LAK + Boltzmann transport with a constant relaxation time gives the Ti-Pt compound TiPt8 (I4/mmm) (r2SCAN structure) (remark: the same calculation in r2SCAN missed its lab check on Hall coefficients for a constant mean free path; the mean Hall coefficient's sign depends on the scattering that is assumed) an ordinary weak-field Hall coefficient at 295 K (negative if electron-like) (field along a) of -1.28 ×10⁻¹⁰ m³/C, an ordinary weak-field Hall coefficient at 295 K (negative if electron-like) (field along c) of -1.19 ×10⁻¹⁰ m³/C and an ordinary weak-field Hall coefficient at 295 K (negative if electron-like) (averaged over directions) of -1.25 ×10⁻¹⁰ m³/C.
PBEsol + Boltzmann transport with a constant mean free path predicts that the lutetium nickel carbide Lu4Ni13C4 (Cmmm) (r2SCAN structure, axes c < a < b) (remark: the same calculation in r2SCAN missed its lab check; a component's sign depends on the scattering that is assumed) has an ordinary weak-field Hall coefficient at 295 K (negative if electron-like) (field along a) of -2.86 ×10⁻¹⁰ m³/C, an ordinary weak-field Hall coefficient at 295 K (negative if electron-like) (field along b) of 4.88 ×10⁻¹⁰ m³/C, an ordinary weak-field Hall coefficient at 295 K (negative if electron-like) (field along c) of 0.614 ×10⁻¹⁰ m³/C and an ordinary weak-field Hall coefficient at 295 K (negative if electron-like) (averaged over directions) of 0.877 ×10⁻¹⁰ m³/C.
LAK + Boltzmann transport with a constant mean free path gives the Li-Ga compound Li2Ga (Cmcm) (r2SCAN structure, axes c < a < b) (remark: the same calculation in r2SCAN missed its lab check; a component's sign depends on the scattering that is assumed) an ordinary weak-field Hall coefficient at 295 K (negative if electron-like) (field along a) of 3.21 ×10⁻¹⁰ m³/C, an ordinary weak-field Hall coefficient at 295 K (negative if electron-like) (field along b) of 1.63 ×10⁻¹⁰ m³/C, an ordinary weak-field Hall coefficient at 295 K (negative if electron-like) (field along c) of -0.327 ×10⁻¹⁰ m³/C and an ordinary weak-field Hall coefficient at 295 K (negative if electron-like) (averaged over directions) of 1.50 ×10⁻¹⁰ m³/C.
r2SCAN+SOC + Boltzmann transport with a constant relaxation time gives the lanthanum rhodium germanide LaRh2Ge2 (I4/mmm) (r2SCAN structure) (remark: the same calculation in r2SCAN missed its lab check on Hall coefficients for a constant mean free path; a component's sign depends on the scattering that is assumed; so anisotropic that a polycrystal's value can lie far from the mean) an ordinary weak-field Hall coefficient at 295 K (negative if electron-like) (field along a) of 4.93 ×10⁻¹⁰ m³/C, an ordinary weak-field Hall coefficient at 295 K (negative if electron-like) (field along c) of 2.27 ×10⁻¹⁰ m³/C and an ordinary weak-field Hall coefficient at 295 K (negative if electron-like) (averaged over directions) of 4.04 ×10⁻¹⁰ m³/C.